DFT results

Crystal, Space group, System, Method, Remark, Result
La₂Al₂SiGeO₁₀, C2, -, HSE06, -, mean atomic volume 12 Å³ per atom
ZnIn₃AsSe₄, P1, "point defect Cd_In (site 2 of 3), 1 of 12 replaced", SevenNet-0 (machine-learned potential), -, ΔE_sub 0.2 eV
Pt₃Pd₂, I4/mmm, -, PBEsol, -, mean atomic volume 15 Å³ per atom
NbW4S10, Cm, "sheet, 1 layer", HSE12s, -, calculated E_gap 0.0 eV
Au₈AgZn₅, I-4, -, r2SCAN, -, lattice parameter along the a axis 7.777 Å; c lattice constant 7.948 Å
Sr3V2O8, R-3m, "Pb substituting for Sr (10-fold site), 1 in 6", mBEEF, doubtful: it includes the strain energy of another functional's geometry, ΔE_sub 4.8 eV
MnScBiFeO₆, R3, -, PBEsol, doubtful: the cell and its end members may not have kept one structure, alloy formation enthalpy from the R-3 parent compounds MnBi₂FeO₆ and MnSc₂FeO₆ 23.80 meV atom⁻¹
WPd₈, I4/mmm, -, r2SCAN, -, mean atomic volume 15 Å³ per atom
BaP₃, C2/m, -, B3PW91, -, mean atomic volume 25 Å³ per atom
LaYS₂, R-3m, "neutral point defect V_La, supercell of 28 atoms", HSE06, -, "near-Fermi-level density of states (DOS, window half-width ≈ 0.4 eV) 0.342 states/eV per atom"
La₃NiAl₅, P31m, -, r²SCAN+rVV10+SOC, -, "near-Fermi-level density of states (DOS, window half-width ≈ 0.4 eV) 0.607 states/eV per atom"
β-Y₂Si₂O₇, -, "point defect Cr_Si, 25% Cr substitution", PBEsol, -, total spin magnetic moment of the cell 2 μB; maximum local spin moment 1.515 μB